Computed values

1. reaction Ru(cymene)(tmm)* + O* → Ru(tmm)* + cyclo[C(CH(CH3)2)CH(O)CHC(CH3)CHCH]* on Ru(0001) precovered with 7.5 O per nm², 1.59 nm² cell, cymene: p-cymene, tmm: trimethylenemethane: harmonic transition-state theory on optB88-vdW//rev-vdW-DF2 (remark: the same calculation in rev-vdW-DF2 missed its lab check on clean surfaces' barriers; only an estimate, as no saddle converged; may be too fast, as any rise to the separated fragments isn't counted) log10 of the forward rate constant in s⁻¹ at 200 °C, per site at unit coverages -13.6, log10 of the forward rate constant in s⁻¹ at 300 °C, per site at unit coverages -8.9, log10 of the forward rate constant in s⁻¹ at 400 °C, per site at unit coverages -5.7
2. CCCHCHO(a) → CHCHCC(a) + O(a) on the Rh(100) facet: harmonic transition-state theory on RPBE//rev-vdW-DF2 log10(kf/s⁻¹) at 200 °C -0.7, log10(kf/s⁻¹) at 300 °C 1.7, log10(kf/s⁻¹) at 400 °C 3.3, log10 of the reverse rate constant in s⁻¹ at 300 °C, per site at unit coverages 0.8
3. reaction cyclo[CCHCHCHCH]* → CHCHCHCHC* on Si/Ti-terminated C54-TiSi2(131) (axes a < b < c): harmonic transition-state theory on RPBE//rev-vdW-DF2 log10(kf/s⁻¹) at 200 °C -4.0, log10(kf/s⁻¹) at 300 °C -0.9, log10(kf/s⁻¹) at 400 °C 1.3, decadic logarithm of the backward rate coefficient in s⁻¹ at 300 °C 4.4
4. the reaction Cu(P(CH3)3)(Cp)* → Cu(P(CH3)3)* + (Cp)* on Al-terminated θ-CuAl2(001) precovered with 6.0 C2H5 per nm², 1.83 nm² cell: harmonic transition-state theory on RPBE//rev-vdW-DF2 (remark: the surface itself rearranges; it may split as it lands; the saddle has no imaginary mode on a rigid slab; the layer rearranges into a higher form than its reference, and a lower one may exist; the search may have missed a lower arrangement of the layer; getting through the layer probably has a higher barrier; may be too fast, as any rise to the separated fragments isn't counted; the reactant is unbound in this method, so this means little) log10(kf/s⁻¹) at 200 °C -36.7, log10(kf/s⁻¹) at 300 °C -28.7, log10(kf/s⁻¹) at 400 °C -23.0
5. reaction Zr(CH3O)(MeCp)2(CH3)* → Zr(CH3O)(MeCp)2(CH2)* + H* on Al-terminated D023-ZrAl3(110): harmonic transition-state theory on optB88-vdW//rev-vdW-DF2 (remark: the same calculation in rev-vdW-DF2 missed its lab check on barriers) log10(kf/s⁻¹) at 200 °C 6.3, log10(kf/s⁻¹) at 300 °C 7.4, log10(kf/s⁻¹) at 400 °C 8.2, log10 of the reverse rate constant in s⁻¹ at 300 °C, per site at unit coverages 1.4, reactive sticking coefficient at 300 °C (log10) -0.5
6. surface reaction CH3CH2I_ads → C2H5_ads + I_ads on Mo(110) with 5.3 × 10¹⁴ cm⁻² of preadsorbed Br, surface cell area 1.12 nm²: harmonic transition-state theory on optB88-vdW//rev-vdW-DF2 (remark: the same calculation in rev-vdW-DF2 missed its lab check on clean surfaces' barriers; the layer rearranges into a higher form than its reference, and a lower one may exist) log10(kf/s⁻¹) at 200 °C 9.3, log10(kf/s⁻¹) at 300 °C 10.0, log10(kf/s⁻¹) at 400 °C 10.4, log10 of the reverse rate constant in s⁻¹ at 300 °C, per site at unit coverages 0.0
7. reaction Al(CH3)2Cl* → Al(CH3)Cl* + CH3* on Al-terminated γ-TiAl(110) precovered with 4.4 N(CH3)2 per nm², surface cell area 1.37 nm²: harmonic transition-state theory on RPBE//rev-vdW-DF2 (remark: may be too fast, as any rise to the separated fragments isn't counted; the reactant is unbound in this method, so this means little) log10(kf/s⁻¹) at 200 °C -18.9, log10(kf/s⁻¹) at 300 °C -13.9, log10(kf/s⁻¹) at 400 °C -10.5
8. reaction MoH2Cp2* → MoHCp2* + H* on Si-terminated tetragonal MoSi2(112) precovered with 7.3 H per nm², surface cell area 1.65 nm²: harmonic transition-state theory on r2SCAN+rVV10//rev-vdW-DF2 (remark: the same calculation in rev-vdW-DF2 missed its lab check on clean surfaces' barriers; the surface itself rearranges; may be too fast, as any rise to the separated fragments isn't counted) log10(kf/s⁻¹) at 200 °C 5.8, log10(kf/s⁻¹) at 300 °C 7.0, log10(kf/s⁻¹) at 400 °C 7.9
9. reaction H2* + O* → OH* + H* on Si-terminated Mo3Si(110) precovered with 14.8 Si per nm², surface cell area 1.35 nm²: harmonic transition-state theory on rev-vdW-DF2 (remark: this method missed its lab check on clean surfaces' barriers; the surface itself rearranges; the layer has a lower arrangement that the search missed; the barrier may be too high, as the path starts above the reactants' lowest state; a lower path, on which other bonds change too, may exist) log10 of the forward rate constant in s⁻¹ at 200 °C, per site at unit coverages -11.8, log10 of the forward rate constant in s⁻¹ at 300 °C, per site at unit coverages -8.2, log10 of the forward rate constant in s⁻¹ at 400 °C, per site at unit coverages -5.6, log10 of the reverse rate constant in s⁻¹ at 300 °C, per site at unit coverages -0.3
10. surface reaction CHCHCC(O)CH2CH2CC(ads) + O(ads) → CCHCC(O)CH2CH2CC(ads) + OH(ads) on Ir(100): harmonic transition-state theory on rev-vdW-DF2 (remark: this method missed its lab check on barriers) log10 of the forward rate constant in s⁻¹ at 200 °C, per site at unit coverages 4.3, log10 of the forward rate constant in s⁻¹ at 300 °C, per site at unit coverages 5.8, log10 of the forward rate constant in s⁻¹ at 400 °C, per site at unit coverages 6.8, log10 of the reverse rate constant in s⁻¹ at 300 °C, per site at unit coverages 8.4
11. decomposition of adsorbed Ru(C2H4)F4 to adsorbed RuF4 and adsorbed C2H4 on Al/Ru-terminated RuAl(110): harmonic transition-state theory on rev-vdW-DF2 (remark: this method missed its lab check on barriers; only an estimate, as no saddle converged) log10(kf/s⁻¹) at 200 °C 6.9, log10(kf/s⁻¹) at 300 °C 8.1, log10(kf/s⁻¹) at 400 °C 8.9, log10 of the reverse rate constant in s⁻¹ at 300 °C, per site at unit coverages 3.5
12. the reaction CH2C* → CH2* + C* on Al/Cu-terminated η2-CuAl(001) (axes b < c < a): harmonic transition-state theory on r2SCAN+rVV10//rev-vdW-DF2 (remark: the same calculation in rev-vdW-DF2 missed its lab check on barriers) log10(kf/s⁻¹) at 200 °C -8.1, log10(kf/s⁻¹) at 300 °C -4.5, log10(kf/s⁻¹) at 400 °C -1.9, log10 of the reverse rate constant in s⁻¹ at 300 °C, per site at unit coverages -1.7